## In3GaN4 in P-43m
DFT (LDA) results
ΔH_mix relative to GaN (F-43m) and InN (F-43m): 24.19 meV atom⁻¹

## BaHfBi2 in R-3m, (0001) biaxial strain, ε∥ = +2%, ε⊥ = 0
MS-PBEl results
density of states within about 0.2 eV of the Fermi energy: 0.244 states/eV per atom
average Fermi velocity: 5.389 10⁵ m/s
E_strain: 6.971 meV atom⁻¹
mean in-plane stress σ∥ (positive = tensile): 1.736 GPa

## Ga4InAs5 in I-4m2
PET-OMAD-S (machine-learned potential) results
bulk modulus B0: 61 GPa

## HfZr3Br8 in R3m, in the unit cell of HfZr3Cl8
GLLB-SC results
theoretical Eg^dir: 0.908 eV